At the DD-PBE0 on HSE06 geometries level, a defect pair of substitutional C on the Si site and substitutional Mg on the Si site in beta-Si3N4 (charge -1, spin 1/2, about C1 symmetry, nucleus: Si with 4 N at 1.68 to 1.75 Å, 3.24 Å from the atom with the most spin) (remark: the isotropic part lacks core polarization) shows an isotropic hyperfine constant a(²⁹Si) of 11.3 MHz and an axial component b of the ²⁹Si hyperfine tensor (A∥ = a + 2b) of -0.68 MHz.

At the DFT-r2SCAN level, an In atom (bonded to 5 O; 2.97 Å from the defect) at interstitial H (charge +1; as a hydroxyl; nearest metals Ga at 2.2 Å, Zn at 2.4 Å, Zn at 2.6 Å, Ga at 2.9 Å and In at 2.9 Å) in amorphous 2:1:3 indium-gallium-zinc oxide (remark: not checked against measurements; a learned potential made the glass; without the cell's charged background, about 0.2 eV higher per unit of positive charge; with the core hole its sign may differ) shows an initial-state contribution to the In 1s binding energy shift from the average over In atoms in the defect-free film of 0.20 eV and a change in the atom's initial-state In 1s binding energy on introducing the defect of 0.11 eV.

At the RPBE on rescaled rev-vdW-DF2 geometries level, S in place of one Si atom 5.6 Å below the Si-terminated ZrSi2(021) surface (axes c < a < b) (remark: the same calculation in rev-vdW-DF2 missed its lab check on pure metals) shows a substitution energy ΔE_sub (S reservoir: H2S gas minus H2, Si reservoir: solid Si) of 0.61 eV.

At the ωB97M-V//ωB97X-D3(BJ) level, gaseous NiMe2(tmeda) (name: dimethyl(tetramethylethylenediamine)nickel) shows a ΔE(singlet → triplet) excluding zero-point energy of 0.33 eV.

At the r2SCAN with a full core hole level, an O atom (neighbours Zn at 1.93 Å (which has 4 O), Zn at 1.94 Å (4 O), Zn at 2.01 Å (5 O), Zn at 2.46 Å (4 O)) in amorphous oxide of In and Zn in the atomic ratio 1:2 (defect-free quenched model 7 in its rearranged, lower-energy state, convolved with a 1 eV broadening function, energy axis calibrated on the observed ZnO peak) (remark: such values missed their lab check; a learned potential made the glass) shows an oxygen K-edge XAS onset (0.25 Mb cross-section threshold) of 531.64 eV, an absorption-weighted mean photon energy ⟨E⟩ at the O K edge from 528 to 548 eV of 538.61 eV, an E_peak (O K-edge XAS, peak 1 of 2) of 533.5 eV and an O K-edge XAS peak position (peak 2 of 2) of 544.4 eV.

At the DFT-r2SCAN level, one oxygen atom introduced into the amorphous W2N structure (in one simulation cell, at the energetically most favorable site, 2.09, 2.16, 2.22 and 2.25 Å from neighboring W atoms) (remark: a most stable site has a host atom moved to another place, and a lower one may have been missed; a learned potential made the glass) shows an oxygen vibrational wavenumber in the fixed host (lowest of three modes) of 299 cm^-1, a second-highest of the three vibrational frequencies of O in the frozen host of 391 cm^-1 and a vibration frequency of the stiffest of the three oxygen modes in a static host of 528 cm^-1.

According to DFT-r2SCAN, an O atom (bonded to 1 In and 2 Ga; 3.61 Å from the defect) at interstitial H (charge +1; as a hydroxyl; nearest metals Zn at 2.2 Å, Zn at 2.4 Å, In at 2.6 Å, Zn at 2.6 Å and Ga at 2.9 Å) in amorphous 1:3:2 indium-gallium-zinc oxide (remark: such values missed their lab check; a learned potential made the glass) has a C_Q(¹⁷O) of 5.73 MHz and an asymmetry parameter η of the electric field gradient tensor of 0.31.

At the HSE06 on r2SCAN geometries level, an O atom (bonded to 3 In and 1 Zn; to 3 In without the defect; 3.83 Å from the defect) at interstitial H (charge -1; as a hydroxyl; nearest metals In at 2.6 Å, In at 3.0 Å, In at 3.0 Å, In at 3.3 Å and In at 3.3 Å) in amorphous oxide of In and Zn in the atomic ratio 5:1 (remark: such values missed their lab check; a learned potential made the glass; the structure isn't a minimum in HSE06; it may ionize in a larger cell; metals trap two of the electrons, and in HSE06 such forms are almost never as stable as charge +1; includes a lasting rearrangement of the glass) shows a C_Q(¹⁷O) of -2.45 MHz.

At the B3LYP-D4/C-PCM level, the second transition state in the aqueous cleavage of the Si-H bond of Si(OH)-H on an edge of a ten-atom cage cut from silicon and capped with H, as on a (100) face (a cluster model of silicon) by HF with H3O⁺ (3 further explicit waters, etchant at 1 mol/L, its parts already together, associative path; at this point: Si-H breaks and 2 H transfers) shows an interatomic distance r(Si-H) for the bond to the departing group of 1.793 Å and an absolute value of the imaginary frequency of 820 cm^-1.

According to DFT-PBEsol, the band of the Si-O stretch of O bonded to Hf and Si (the lower in wavenumber of 2 such; one mode per cell) at the reacting site after the step (O)2Hf(NEtMe)2* + H2O → (O)2Hf(NEtMe)(OH)* + HNEtMe (earlier: Hf(NEtMe)4 binds at O-H and loses NEtMe as HNEtMe, then the grafted group loses NEtMe as HNEtMe to another O-H) on amorphous SiO2 with a surface OH density of 4.1 nm⁻² (slab model with a cell area of 1.5 nm²) (remark: not checked against measurements; one small patch, and a learned potential made the glass; the product may have lower forms) has an IR intensity per cell with the field normal to the surface of 9.2 km/mol.

At the ωB97M-V/SMD//B3LYP-D4 level, the aqueous cleavage of the Si-N bond of SiF3-NHBH2 (a cluster model of SiBN) by water (3 further explicit waters, in pure water, associative path) (remark: this method missed its lab check; ωB97M-V's Si-N barriers are far below those from measured etch rates) shows a gas-phase electronic energy component of the Gibbs free energy of activation at 25 °C of 70.6 kJ mol⁻¹, a continuum solvation contribution to the Gibbs energy of activation at 25 °C of -60.3 kJ mol⁻¹, a ZPE contribution to ΔG‡ at 25 °C of -2.4 kJ mol⁻¹, a thermal correction to ΔH‡ at 25 °C (ZPE not included) of -0.9 kJ mol⁻¹ and a ΔG‡ − ΔH‡ at 25 °C (entropic term, −TΔS‡) of 44.9 kJ mol⁻¹.

At the DFT-r2SCAN level, O on C's site with added H near the interface of nitrided SiO2 on the polar faces of 4H-SiC (interface 1 of nitrided SiO2 on Si-face 4H-SiC (0001), 0.9 Å into the 4H-SiC) (remark: one site in one model; not checked against measurements) shows an energy gain on capture of a free H atom (positive if bound) without change of the charge state +2 of 1.48 eV, an energy gain on capture of a free H atom (positive if bound) without change of the charge state +1 of 2.75 eV, an energy gain on capture of a free H atom (positive if bound) without change of the charge state 0 of 2.22 eV, an E_bind relative to an isolated H atom (Fermi energy at the 4H-SiC VBM, positive for exothermic binding) of 1.99 eV, an E_b vs. free H atom (E_F = E_v + E_g/2 in 4H-SiC, > 0 if bound) of 2.63 eV and a binding energy relative to an isolated H atom with the Fermi level at the conduction band minimum of 4H-SiC (positive = bound) of 2.52 eV.

According to ωB97X-D3(BJ), the product complex of the gas-phase abstraction Ti(CH3CH(CH3)O)4 + OH → Ti(CH3CH(CH2)O)(CH3CH(CH3)O)3 + H2O (doublet) has a C-H internuclear distance for the bond broken in going from reactants to products of 3.70 Å, a C–H Mayer BO (bond cleaved in the reaction) of 0.00, an O-H bond distance (bond that forms during the reaction) of 0.98 Å and a Mayer bond index of the O-H bond that the reaction creates of 0.97.

According to DD-r2SCAN, substitutional Cu on the Mg site in B1 MgO (net spin moment: 2 μB for charge +1, 1 μB for charge 0) (remark: such barriers missed their lab check, and real ones can be far lower) has a classical activation energy for hole capture at charge 0, from the CC diagram of 0.20 eV and a Marcus barrier height for hole trapping at the defect with charge 0 of 0.14 eV.

At the rev-vdW-DF2 level, the band of the Ir-C stretch of CH3 bonded to Ir (one mode per cell) at the reacting site before the step Me* + H* → CH4 (earlier: CH4 dissociates at a bond to H) on clean (111) surface of iridium (slab model with a cell area of 1.0 nm²) (remark: such values missed their lab check in r2SCAN+rVV10) shows an ω_harm of 490 cm^-1.

According to transition-state theory on PBEsol with r2SCAN+rVV10's prefactor, a single Bi adatom at a B step (with a triangular microfacet) of Al(111) (remark: the same calculation in r2SCAN+rVV10 missed its lab check on barriers) has a Γ_hop per path for step descent at 25 °C of 290000 s⁻¹, a Γ_hop per path for step descent at 100 °C of 6.2e+06 s⁻¹, a Γ_hop per path for step descent at 250 °C of 2.1e+08 s⁻¹ and a Γ_hop per path for step descent at 400 °C of 1.5e+09 s⁻¹.